compound, space group, system, measured, theory, remark, energy of formation [eV/atom]
Ti8Mn2NiCu, #123, -, -, DFT-PBE, -, -0.15
R-niobium pentoxide, -, -, "Nb2O5 (phase not stated): formation enthalpy -455.2 kcal/mol (298 K, combustion calorimetry)", DFT-PBEsol, -, -2.76
Cs2Ba2Cl3Br3, #115, -, -, MACE-MPA-0 (machine-learned potential), -, -2.25
tin dioxide (SnO2), #227, -, "SnO2 (tetragonal, P42/mnm): formation enthalpy -577.63 kJ/mol (298 K)", DFT (LDA), -, -1.44
AlBNP, #187, -, -, MACE-MPA-0+D3(BJ) (machine-learned potential), doubtful: it relaxed to a cell whose proportions differ from the given one's by over 8%, -0.42
ZnHfF6, #225, -, -, DFT (r2SCAN), doubtful: it includes the strain energy of another functional's geometry, -3.55
Hf3SnS8, #10, -, -, PBE+D3(BJ), -, -1.38
CdSn3O4, #123, -, -, MACE-MPA-0 (machine-learned potential), -, -1.01
TaSTe, #187, -, -, r2SCAN+rVV10, doubtful: it includes the strain energy of another functional's geometry, -0.74
rock-salt scandium nitride, -, -, formation enthalpy -67.5 kcal/mol, MS2, doubtful: it includes the strain energy of another functional's geometry, -2.06
In6P4AsSb, #8, -, -, SevenNet-0 (machine-learned potential), -, -0.18
BaAl2TiO6, #155, -, -, DFT-PBEsol, -, -2.79
Cd4SeTe3, #160, -, -, DFT-PBEsol, -, -0.41
B2NSb, #156, -, -, DFT (r2SCAN), -, 0.80
Ga3ScO6, #148, -, -, DFT-PBEsol, -, -2.35
W3TeO12, #38, -, -, DFT-PBE, doubtful: it includes the strain energy of another functional's geometry, -1.79
bismuth trifluoride (BiF3), #225, -, formation enthalpy -904 kJ/mol (cubic), revPBE+D3, -, -2.36
PtPdS4, #10, -, -, DFT-PBE, doubtful: it includes the strain energy of another functional's geometry, -0.26
CdHgS2, #156, "P3m1 ordering, 33% unlike pairs", -, PET-MAD-S 1.6+D3(BJ) (machine-learned potential), -, -0.56
Fe3CoPt3Ni5, #25, -, -, DFT (r2SCAN), doubtful: it includes the strain energy of another functional's geometry, -0.23
YScIn2N4, #166, -, -, rVV10, doubtful: it includes the strain energy of another functional's geometry, -0.82
SiGe9, #8, -, -, DFT-PBE, -, 0.01
Fe6ZnO8, #225, -, -, PBE+U, -, -1.39
Hf3ZrSe8, #111, -, -, DFT-PBE, -, -1.07
HfTiNO, #160, -, -, DFT-PBE, -, -2.11
Rb2NaBiCl6, P4/mmm, -, -, DFT-PBE, -, -1.55
copper strontium tin selenide (SrCu2SnSe4), #40, -, -, PET-OMAD-S (machine-learned potential), -, -0.71
Mg3ZnSe4, Pm-3m, -, -, DFT-PBEsol, -, -1.09
Nb2AsP, #1, -, -, PET-MAD-S 1.6 (machine-learned potential), -, -0.95
Cd2In2O5, #194, -, -, DFT-PBEsol, doubtful: it includes the strain energy of another functional's geometry, -1.30
CuAu-ordered GaInP2, P-4m2, -, -, DFT (LDA), -, -0.29
Rb2Hf2O5, #123, -, -, DFT-PBEsol, doubtful: it includes the strain energy of another functional's geometry, -2.75